Simulation summary

We ran MACE-MPA-0 (machine-learned potential) on orthorhombic Ga1 Se1 Te1 Tl1 in Ima2 and found that its relative energy E_rel (reference: Fmmm ordering) is -0.312 meV atom⁻¹.